Simulation summary

the vapor-phase ligand metathesis of TaH₂(CH₃O)₃ with AlH₃ giving TaH₃(CH₃O)₂ and AlH₂(CH₃O) was studied in PW6B95-D3(BJ)//ωB97X-D3(BJ) (remark: not checked against measurements), where its enthalpy of reaction at 298 K equals 7.7 kJ/mol. One impact of a neutral 15 eV Ar atom on self-supported h-BN sheet one atomic layer thick (incident along the normal, aimed at a point 0.1 Å from the highest B atom, on a line that passes 0.10 Å from B at the top and 1.38 Å from N at the top, slab at 0 K) was studied in RPBE molecular dynamics (remark: not checked against measurements; one trajectory, not a mean), where its substrate broken-bond count (final state) equals 0.00. Within r2SCAN on HSE06 geometries, the Mg_C–Cᵢ pair in diamond (C) (charge -1, spin 1/2, about Cs symmetry, nucleus: C with 3 C at 1.34 to 1.41 Å, part of the defect and with the most spin) (remark: in a test radical the isotropic part was over 25% off the all-electron value) is found to have a ¹³C isotropic hyperfine parameter a_iso of 135 MHz and an axial component b of the carbon-13 hyperfine tensor (A∥ = a + 2b) of 82.4 MHz. Se_O in m-ZrO₂ (on the O site with 4 Zr neighbours at a mean 2.21 Å, net spin 0 μB at charge +4 and 1 μB at charge +3, in a metastable form at charge +3) was studied in DD-r2SCAN (remark: it has rearranged away from the named sites; one charge is never the lowest (negative U); such values missed their lab check), where its vertical emission energy for radiative capture of an electron by the defect in charge state +4 equals 0.99 eV and its E_opt (vertical), electron photoionization to the conduction band from charge +3 equals 5.12 eV.